DFT results

a bilayer of α-In2Se3 (fourfold side down) with its upper layer shifted 5/6 of the cell's long diagonal from AbBcA AbBcA stacking, sites lettered from the bottom, anions in capitals, AbBcA BcCaB is at 1/3
functional: r²SCAN+rVV10
remark: not checked against measurements; rough, as the gap is nearly or fully closed; a layer's own planes slip at some shifts, so it may keep its form only by symmetry
energy relative to AbBcA BcCaB stacking: 53.00 meV per unit cell
interlayer gap Δz between the interfacial atomic planes: 3.350 angstrom
electrostatic potential step Δφ across the slab (vacuum above minus below): -2466.4 mV